- gaseous Mn(OH)(hfac)⁻, quintet, anion of: (hexafluoroacetylacetonato)(hydroxo)manganese: ωB97X-D3(BJ) shortest center-to-ligand Mn-O distance 1.911 Å, maximum centre-to-ligand Mn–O distance 1.977 Å, smallest O–Mn–O bond angle 96 °, largest angle subtended at Mn by two O atoms 133 °